{"formula": "O3 adsorbed on Rh(211) precovered with 1.7 (EtCp) per nm²", "case": "1.78 nm² cell", "xc": "rev-vdW-DF2", "remark": "includes a transfer of charge that depends on the cell, and is probably overstated; an adsorbed state may be short-lived; only a state on top of the layer, and a chemisorbed one may have been missed; it may split as it lands", "length of the longest O-O bond within the adsorbed species [Å]": 1.32}